Simulation summary

adsorbed BH on the (111) surface of platinum, lateral cell area: 1.29 nm²; optB88-vdW//rev-vdW-DF2; E_form per adsorbate (mean, 14.8 nm⁻², reference states BH₃(g), H₂(g)) -1.55 eV
Ga₂O₃ with an amorphous structure, O atom (bonded to 3 Ga at 1.89 to 1.95 Å), pristine structure from quench run 2; LAK on r2SCAN geometries (remark: such values missed their lab check; a learned potential made the glass); ¹⁷O NMR quadrupolar coupling parameter C_Q 5.32 MHz
otherwise bare Ge(001)-2×1 surface with a full top layer of Si atoms, reaction SiH2Cl2(g) → SiH2Cl* + Cl* (dissociative adsorption; the two halves go to the two atoms of one dimer) at whichever two nearby dimer atoms give the lowest path (bare Si and bare Si), lateral cell area of 2.56 nm²; r2SCAN+rVV10; zero-point energy correction to the activation energy from the adsorbed state -0.01 eV; change in the transition-state energy on including ZPE, versus separated reactants 0.01 eV; zero-point vibrational energy (ZPVE) correction to the adsorption energy of the reactant before it reacts 0.01 eV; ZPE(product) − ZPE(separated reactants) 0.02 eV
InGaZnO4 [P2/m], Li on Zn's site next to N on O's site, Ga and Zn ordered in rows, charge -1, spin 1/2, on the O site with 2 Ga and 2 Zn at a mean 2.03 Å, about Cs symmetry, nucleus: Ga with 4 O at 1.88 to 2.09 Å and 1 N at 1.90 Å, 1.9 Å from the atom with the most spin, mean of 2 alike; r2SCAN on HSE06 geometries; C_Q(⁶⁹Ga) -21.6 MHz; N↑ − N↓ in the atom's Voronoi cell -0.009 electrons
Ca₃Ag₂Al₇ [R3̄m, no. 166], r2SCAN lattice parameters and atomic positions; r2SCAN + Boltzmann transport with a constant mean free path (remark: not checked against measurements); transverse orbital magnetoresistance Δρ/ρ at Bλ = 100 T nm (averaged over three axes) 3.0 %; transverse orbital magnetoresistance Δρ/ρ at Bλ = 1000 T nm (averaged over three axes) 60 %; orbital contribution to the longitudinal magnetoresistance at Bλ = 100 T nm, averaged over x, y and z 1.2 %; orbital contribution to the longitudinal magnetoresistance at Bλ = 1000 T nm, averaged over x, y and z 19 %
(111) surface of silicon with one H atop every top-layer Si atom, etch step H2O2(g) → H2O (near the surface, with no covalent bond to it) + O (on a further Si and a further H), with the surface's Si-H parted (the first reaction of H2O2 near the Si-H end group's bond of (*Si)3SiH), A = 1.15 nm² per surface cell; RPBE//r2SCAN+rVV10 (remark: not checked against measurements); energy of adsorption before the reaction step (negative if bound) 0.10 eV; reaction energy referenced to the separated reactants -3.93 eV
cyclo[C(C(CH₂)₂)CH(O)CHC(C)CHCH]* → cyclo[C(C(CH)(CH₂))CH(O)CHC(C)CHCH]* + H* on Ru(0001); optB88-vdW//rev-vdW-DF2 (remark: not checked against measurements); Δ_rE for separately adsorbed species 0.35 eV
non-crystalline SiO₂ with free OH at an areal density of 1.4 nm⁻², etch step (*O)3SiF + HF(g) + H2O(g) → (*O)2SiF2 + *OH + H2O(g) (HF breaking the Si-O back bond, with H2O as the proton's relay), attack on the 1.66 Å bond of the Si with pre-reaction bonds to F (1.58 Å) and O (1.62, 1.64, 1.66 Å), in a cell of 1.45 nm²; HSE06-D3(BJ)//r2SCAN+rVV10 with a ωB97M-V cluster correction (remark: not checked against measurements; one patch of a glass that a learned potential made; one site of one small amorphous model; the surface is metastable, as it has a lower form); relative energy of the adsorbed product state (separated reactants = 0) -2.36 eV
SiH₂F₂(ads) → SiHF₂(ads) + H(ads) on the Mo(111) surface; RPBE//rev-vdW-DF2 (remark: it probably has a faster way to split); transition-state energy relative to the adsorbed reactant 0.08 eV; E_a,app (from the gas-phase reactant) -0.77 eV
monoclinic hafnium oxide, Moᵢ, charge +3, spin 1/2, about C1 symmetry, nucleus: O with 1 Mo at 2.03 Å and 3 Hf at 2.14 to 2.22 Å, 2.03 Å from the atom with the most spin; r2SCAN on HSE06 geometries (remark: in a test radical the isotropic part was over 25% off the all-electron value); isotropic ¹⁷O HFCC -4.03 MHz; ¹⁷O dipolar hyperfine coupling T (A∥ = a_iso + 2T) -5.39 MHz
CHCHO(ads) → C₂H₂(ads) + O(ads) on the Rh(211) surface; rev-vdW-DF2 (remark: not checked against measurements); Δ_rE for separately adsorbed species -0.53 eV
SnCl(OH)₂⁺ + OH⁻ channel in the electron-impact ion-pair dissociation of gas-phase SnCl(OH)₃; ωB97M-V//ωB97X-D3(BJ) (remark: not checked against measurements); thermochemical threshold at 0 K 10.26 eV
a-In–Ga–Zn–O with cation ratio In:Ga:Zn = 1:3:2, Ga atom (neighbours O at 1.86, 1.89, 1.95 and 2.11 Å; H at 1.70 Å; nearest metal Zn at 2.87 Å; 1.7 Å from the defect) at an O vacancy holding one H (charge -1; as H on metal; the missing O was bonded to 3 Ga and 1 Zn; nearest metals Ga at 2.0 Å, Ga at 2.2 Å, Ga at 2.4 Å, Zn at 2.4 Å and Ga at 3.0 Å); HSE06 ΔSCF on r2SCAN geometries (remark: not checked against measurements; a learned potential made the glass; it may ionize in a larger cell; metals trap two of the electrons, and in HSE06 such forms are almost never as stable as charge +1; includes a lasting rearrangement of the glass; without the cell's charged background, about 0.2 eV higher per unit of positive charge); E_B(Ga 2p) − ⟨E_B(Ga 2p, defect-free film)⟩ -0.13 eV
gaseous Ir(acac), name: (acetylacetonato)iridium; PBE0-D3(BJ)//ωB97X-D3(BJ) (remark: not checked against measurements); VIE 6.80 eV; adiabatic IP 6.78 eV; electron affinity (vertical) 0.37 eV
polar orthorhombic (Pca21) Hf0.5Zr0.5O2 with Gd on 18.8% of the cation sites and compensating vacancies on 4.69% of the O sites, stress-free, one quasi-random Hf13Zr13Gd6O61 cell, single domain, axis 1 the long one and 3 along the polarization as counted from fluorite; PBEsol (remark: not checked against measurements; the polar phase is strongly distorted; a more distorted form of the stress-free polar phase is lower); piezoelectric stress constant e33 -0.38 C/m²; piezoelectric stress constant e31 0.52 C/m²; piezoelectric stress constant e32 -0.35 C/m²; piezoelectric stress constant e15 0.10 C/m²; piezoelectric stress constant e24 0.60 C/m²
adsorbed layer of CO on Si-terminated CoSi₂(111), lateral cell area: 1.12 nm²; optB88-vdW//rev-vdW-DF2 (remark: not checked against measurements; at best metastable in rev-vdW-DF2; a forced packing, past saturation); mean energy of adsorption per adsorbed species at 13.5 nm⁻² (more negative = stronger binding, zero = unbound) -0.52 eV
cubic yttrium oxide [Ia3̄, no. 206], v_O, charge -1, spin 1/2, about C1 symmetry, nucleus: Y with 6 O at 2.25 to 2.34 Å, 3.85 Å from the atom with the most spin; r2SCAN on HSE06 geometries (remark: hardly checked against measurements for such a metal; the orbital term is left out, and may be large; the isotropic part lacks core polarization); ⁸⁹Y Fermi contact coupling a_iso -9.66 MHz; anisotropic ⁸⁹Y hyperfine parameter b (A∥ = a + 2b) -0.78 MHz
thermal ALD of RuSi on Ru/Si-terminated CsCl-type RuSi(110) from RuCp2, then SiH2I2, doses: 10 Pa for 2 s then 100 Pa for 10 s, with 5 s purges; a mean-field microkinetic model on optB88-vdW//rev-vdW-DF2 (worse than guessing on published processes) (remark: this model missed its lab check; growth from the precursor alone may be false; the model has no sink for the precursor's carbon, so any that stays limits growth; some by-products' volatility is assumed; no growth of RuSi, with solid C favoured; that may be false, as this functional puts deposition too far uphill; not yet steady); net areal density of Ru atoms added per cycle at 300 °C 0.0069 atoms/nm²; net areal density of Si atoms added per cycle at 300 °C 0.010 atoms/nm²
clean (1̄11) face of ZrO₂ in the monoclinic phase, Cl atom (in Cl4Si2; bonded to Si, and to Zr of the surface) of reacted Si2Cl6 (split into Cl4Si2 (on O and Zr) and 2 × Cl (on Zr)), coverage = 0.75/nm2; HSE06 ΔSCF on r2SCAN+rVV10 geometries (remark: not checked against measurements; other products may be lower); Cl 2p3/2 BE shift (reference: Cl attached to Si in Si₂Cl₆ vapor) -0.82 eV
clean (100)-oriented TiN surface, surface Ti atom (bonded to 5 N, and to Cl of the adsorbate; level with the adsorbate-free surface's top heavy atom; one of 2 alike) beside the adsorbed product of the step MoO2Cl2 → MoO2Cl* + Cl*, coverage = 0.86/nm2; r2SCAN ΔSCF on r2SCAN+rVV10 geometries (remark: its lab check passed, but had no case like this; its calibration, in a metal, may not carry over; the product may have lower forms); Ti 2p3/2 core-electron binding energy (CEBE) from E_F on a scale anchored to one measured line 455.01 eV
bare W(110) versus amorphous Si3N4 with 4.3 NH2 and 4.3 NH per nm², initial uptake of bis(cyclopentadienyl)dimethylhafnium after the inhibitor bis(dimethylamino)dimethylsilane (100 Pa; a full layer wherever it stays), precursor at 10 Pa; transition-state theory on r2SCAN+rVV10 (no better than guessing on published processes) (remark: this method missed its lab check on sticking probabilities; first steps on ideal surfaces, not a film's selectivity; one patch of a glass that a learned potential made; the limits are for a further step that takes 1 s or no time; the slab has a lower form; this approach missed its lab check on selectivity; uptake on W(110) is rough); lower bound on the base-10 logarithm of the uptake rate on W(110) relative to Si₃N₄ at 150 °C -20.4; lower bound on the base-10 logarithm of the uptake rate on W(110) relative to Si₃N₄ at 250 °C -19.0; lower bound on the base-10 logarithm of the uptake rate on W(110) relative to Si₃N₄ at 350 °C -18.1; upper estimate of log10 of the uptake rate on W(110) relative to Si₃N₄ at 150 °C -14.1; upper estimate of log10 of the uptake rate on W(110) relative to Si₃N₄ at 250 °C -11.6; upper estimate of log10 of the uptake rate on W(110) relative to Si₃N₄ at 350 °C -9.8
gaseous GeCl(SMe2), name: chloro(dimethyl sulfide)germanium; ωB97M-V//ωB97X-D3(BJ) (remark: not checked against measurements); adiabatic IP 6.24 eV
the gas-phase dissociative ionization e⁻ + TaOBr2 → TaOBr + Br⁺ + 2 e⁻; CCSD(T)//ωB97X-D3(BJ) (remark: not checked against measurements; a ground state's spin is unsure); thermochemical threshold at 0 K 16.27 eV
SiO2 on Si0.5Ge0.5(001) strained to Si, O atom (bonded to 2 Si at 1.60 to 1.64 Å with an angle of 150°; 3.0 Å from the defect's centre; 4.2 Å into the amorphous SiO2 from the interface) at interstitial H (charge -1; 4.5 Å into the amorphous SiO2 from the interface) in a stack; HSE06 ΔSCF (remark: atoms' shifts narrowly missed their lab check; one small model of the interface; the alloy is an ordered stand-in); O 1s BE shift vs. the same atom without the defect -0.87 eV